Calculated properties

- Janus SnSSe, bromine at the sulfur position ($\mathrm{Br_{S}}$), 1 of 9 replaced: MACE-MPA-0+D3(BJ) (machine-learned potential) energy of substitution -0.44 eV